Calculations on gaseous Bi(OtBu)3 (name: tris(tert-butoxo)bismuth) with binary-encounter-Bethe (BEB) theory on G0W0 levels//ωB97X-D3(BJ) (remark: not checked against measurements) yield a rate coefficient for ionization by electron impact (Maxwell–Boltzmann distribution, k_BT_e = 2 eV) of 9.8e-16 m³/s, a rate coefficient for ionization by electron impact (Maxwell–Boltzmann distribution, k_BT_e = 3 eV) of 8.4e-15 m³/s, a rate coefficient for ionization by electron impact (Maxwell–Boltzmann distribution, k_BT_e = 5 eV) of 5.7e-14 m³/s and a rate coefficient for ionization by electron impact (Maxwell–Boltzmann distribution, k_BT_e = 10 eV) of 3.1e-13 m³/s. Calculations on electron-impact ion-pair formation from gas-phase AlH<sub>2</sub>(NiPr<sub>2</sub>) yielding AlH<sub>2</sub>⁻ and rearranged NiPr<sub>2</sub>⁺ with CCSD(T)//ωB97X-D3(BJ) (remark: not checked against measurements) yield a minimum energy thermochemically required for the reaction at 0 K of 7.60 eV. With r2SCAN, we obtain for the Ti_Si defect near the polar-face SiO<sub>2</sub>/4H-SiC interface (SiO<sub>2</sub> on carbon-face (000-1) 4H-SiC, site in the SiC 1.3 Å away from interface 2, with 4 nearest-neighbour C) (remark: one site in one model; a metastable level in HSE06; includes a wider rearrangement of the stack; its depth differs with its charge) a -1/-2 trap level above the valence band edge of 4H-SiC of 1.65 eV. Calculations on a shorted MIM capacitor with a wurtzite Al<sub>0.67</sub>Sc<sub>0.33</sub>N(0001) dielectric and Al(111) electrodes (8 cation planes thick, ordered alloy with zigzag chains of the rarer cation, fcc Al strained to fit the film, abrupt single-domain model, polarized from bottom to top, with one N vacancy in the outermost layer at the bottom interface, one per 55 Å², neutral cell) with r²SCAN+rVV10 (remark: not checked against measurements; an electrode reconstructed) yield an energy of vacancy formation (uncorrected, N<sub>2</sub> reservoir at 0 K) of 3.59 eV, a defect-induced change in total Bader electron population of the bottom electrode's host atoms of 0.80 and a number of electrons accepted from the defect by the atoms of the top electrode itself, from Bader charge analysis of 0.02. With HSE06-D3(BJ)//r²SCAN+rVV10, we obtain for the reaction WCl5 → WCl4* + Cl* (dissociative adsorption) on bare α-Al2O3(0001) (1.37 nm² supercell) (remark: not checked against measurements; includes a rearrangement of the surface) a reactant adsorption energy (negative if bound) of -3.27 eV. With r²SCAN+rVV10, we obtain for a top Zr atom (originally bonded to 6 F) carrying 1 CH3COO (the surface has 1 F fewer) on (100) surface of β-ZrF<sub>4</sub> (1.54 nm² surface cell) a Zr Bader charge of 2.89 e, a Σq_Bader over the ligands of -0.62 e, an outward atomic displacement of Zr of 0.02 Å, a bond length from the Zr atom to its nearest bonded surface atom of 2.09 Å and a number of unbroken bonds between the Zr atom and the surface of 5. Calculations on a Cl atom (bonded to Hf of the surface) of reacted SiMeCl3 (split into CH3Cl2Si (on O) and Cl (on Hf)) on amorphous HfO2 with 6.7 OH per nm² (coverage 0.84 per nm²) with HSE06 ΔSCF on r²SCAN+rVV10 geometries (remark: not checked against measurements; one small patch, and a learned potential made the glass; other products may be lower) yield a core-level Cl 2p3/2 binding-energy shift (relative to Cl bonded to Si in gaseous SiMeCl3) of -4.15 eV. Calculations on gaseous Si(OMe)3(dmae) (name: (2-dimethylaminoethoxy)trimethoxysilane) with ωB97M-V//ωB97X-D3(BJ) (remark: not checked against measurements) yield an IE_v of 8.18 eV and a first adiabatic ionization energy of 7.29 eV. With ωB97M-V/SMD//B3LYP-D4 with 12 explicit outer waters and a learned potential's vibrations, we obtain for the aqueous conversion of [Ru(H2PO4)2(OH)(H2O)3] (octahedral, doublet, ligand bound by 2 phosphoryl O, protonated at phosphoryl O ×4) to [Ru(HPO4)(H2PO4)(H2O)4] (octahedral, doublet, ligand bound by 2 phosphoryl O, protonated at phosphoryl O ×3) (balanced by liquid water; ligand, in any protonation state: phosphate) (remark: not checked against measurements; unsure by about 10 kJ/mol) a standard Gibbs free energy change at 25 °C of 3.0 kJ/mol. Calculations on an In atom (bonded to 5 O at 2.04 to 2.22 Å) in amorphous indium gallium zinc oxide with an atomic ratio of In:Ga:Zn = 1:4:1 (quenched structure 3, no defects) with LAK on r²SCAN geometries (remark: such values missed their lab check, which had only other elements; a learned potential made the glass) yield a C_Q(¹¹⁵In) of 126 MHz. Calculations on the ligand transfer F* + AlCl3 → Cl* + AlFCl2, which hands Cl to a top Si atom (originally bonded to 3 O and 1 F) on amorphous SiO2 with 4.1 F per nm² (1.45 nm² cell) with ωB97M-V//r²SCAN+rVV10 with a CCSD(T) cluster correction (remark: r2SCAN+rVV10 missed its lab check on barriers; a higher saddle may lie on the way; one patch of a glass that a learned potential made; the surface is metastable, as it has a lower form) yield an activation barrier relative to the adsorbed state of 1.18 eV, a transition state energy with respect to the separated reactants of 0.33 eV, a transition-state energy relative to the adsorbed products of 0.92 eV and an effective barrier including desorption, defined as the largest rise from any state to a later state of 1.19 eV. Calculations on an O atom (bonded to 1 In, 2 Ga and 1 Zn at 1.94 to 2.27 Å) in amorphous In-Ga-Zn oxide (In:Ga:Zn = 1:2:1) (defect-free, quenched sample 7) with r²SCAN with semicore states (remark: such values missed their lab check; a learned potential made the glass) yield a ¹⁷O C_Q of 1.22 MHz.